Calculated properties

formula & case & theory & remark & result \\
\hline
hydroxylated (101) face of α-cristobalite SiO$_2$ with 4.9 OH nm⁻² present as single silanols & band of the C-H stretch of CH bonded to two C and Hf (5 modes per cell) at the reacting site after the step O-Hf(C5H5)(NMe2)(OH)* + H2O → O-Hf(C5H5)(OH)2* + HNMe2 (earlier: HfCp(NMe2)3 binds at O-H and loses NMe2 as HNMe2, then H2O replaces the grafted group's NMe2 with OH, releasing HNMe2), computational cell 1.6 nm² in area & rev-vdW-DF2 & not checked against measurements; the product may have lower forms & infrared band strength per cell for out-of-plane polarisation 0.6 km/mol \\
(0001)-oriented β-Si$_3$N$_4$ with 6.0 NH$_2$ and 6.0 NH surface species per nm² & band of the N-H stretch of NH bonded to two Si (one mode per cell) at the reacting site before the step N-HfCl(NH2)2* + NH3 → N-Hf(NH2)3* + HCl (earlier: HfCl4 binds at N-H and loses Cl as HCl, then NH3 replaces the grafted group's Cl with NH2, releasing HCl (twice)), computational cell 1.5 nm² in area & PBEsol & not checked against measurements; rough, from few k-points & I$_{IR}$ per cell (in-plane, x + y) 150 km/mol \\